Simulation summary

NbW₂MoSi₈ (Cmmm) by PET-OMat-S (machine-learned potential) => cell volume per atom 14 Å^3/atom